First-principles data

trigonal MgZnTe$_{2}$ (space group No. 156), electron transport by HSE06+SOC => Seebeck coefficient at 900 K and a carrier concentration of 1e+18 cm⁻³ -403 uV/K, Seebeck coefficient at 900 K and a carrier concentration of 1e+19 cm⁻³ -216 uV/K, Seebeck coefficient at 900 K and a carrier concentration of 1e+20 cm⁻³ -96 uV/K
monoclinic Ca$_{3}$IrO$_{6}$ (space group No. 14), T = 600 K by DFT-r2SCAN => median mean free path of heat-carrying phonons 12 nm, median velocity of the phonons responsible for heat conduction 3.1 km s⁻¹, median lifetime of heat-carrying phonons 2.8 ps